Calculated properties

| crystal | space group | system | method | remark | result |
|---|---|---|---|---|---|
| antipolar Pbca-Hf0.25Zr0.75O2 with 3.12% of the host cations replaced by barium and 1.56% of the oxygen sites left vacant to compensate | - | 0 GPa, Zr24Hf7BaO63 quasirandom supercell, single configuration | r2SCAN+rVV10 | not checked against measurements | shortest pseudocubic lattice parameter 5.025 Å; intermediate pseudo-cubic cell parameter 5.107 Å; long-axis lattice parameter of the pseudocubic cell 5.273 Å |
| saturated AlN(10-10) with one Al–OH bond per topmost Al and one N–H bond per topmost N | - | band of the symmetric C-H stretch of CH3 bonded to N (5 modes per cell) at the reacting site after the step O-H* + Hf(NMe2)4 → O-Hf(NMe2)3* + HNMe2, A_cell = 0.9 nm² | DFT-PBEsol | the product may have lower forms | harmonic vibrational frequency (intensity-weighted average) 2829 cm^-1 |
| the aqueous reaction SiF3(SiH(SiH3)2) + H2O → SiF3(OH) + SiH2(SiH3)2 | - | undissociated molecules at 1 mol/L in pure water, no explicit solvent | DLPNO-CCSD(T)/CBS//B3LYP-D4 plus ωB97M-V/SMD solvation | checked against only a few measurements | ΔG at 25 °C -112.3 kJ/mol |
| gaseous Fe(CO)4(PF3)⁺ | - | doublet, cation of: tetracarbonyl(trifluorophosphine)iron | ωB97X-D3(BJ) | - | Fe Hirshfeld charge 0.02 e; Hirshfeld fragment charge of each CO ligand 0.19 e; Hirshfeld charge of the trifluorophosphine ligand 0.24 e; unpaired spin population on iron from Hirshfeld analysis 0.85; Hirshfeld spin population on each CO ligand 0.03; stockholder spin population of the PF3 ligand 0.02 |
| gaseous In(NH2)3 | - | name: triamidoindium | binary-encounter-Bethe (BEB) theory on G0W0 levels//ωB97X-D3(BJ) | not checked against measurements | 70 eV total electron ionisation (EI) cross-section 13.1 Å²; 100 eV total electron ionisation (EI) cross-section 13.0 Å²; 200 eV total electron ionisation (EI) cross-section 10.7 Å²; 500 eV total electron ionisation (EI) cross-section 6.50 Å²; 1000 eV total electron ionisation (EI) cross-section 4.01 Å² |
| F on O's site in amorphous In-Zn oxide (In:Zn = 5:1) | - | at an O site originally bonded to In at 2.08 Å, In at 2.13 Å, In at 2.17 Å, In at 2.27 Å | DD-PBE0 | a learned potential made the glass; not checked against measurements; one site in one model; includes a lasting rearrangement of the glass | Fermi level, counted upwards from the conduction band minimum, at which the ion takes two electrons and parts into a neutral O vacancy and a distant ion (charge +1) 0.69 eV |
| monoclinic HfO2 | P21/c | Nb on Hf's site next to interstitial O, charge 0, spin 1/2, about C1 symmetry, nucleus: O with 2 O at 2.03 to 2.28 Å and 3 Hf at 2.11 to 2.35 Å, part of the defect and with the most spin | r2SCAN on HSE06 geometries | this charge is never the stable one; in a test radical the isotropic part was over 25% off the all-electron value | ¹⁷O isotropic hyperfine coupling constant -88.5 MHz; ¹⁷O dipolar hyperfine coupling T (A∥ = a_iso + 2T) -92.7 MHz |
| cubic SrTiO3 | Pm-3m | Se on O's site | r2SCAN with HSE06 band edges | the host's gap is unsure | transition level (+2/+4) above E_v 1.34 eV; transition level (+2/+4) below E_c 1.99 eV; transition level (0/+2) above E_v 1.54 eV; transition level (0/+2) below E_c 1.79 eV |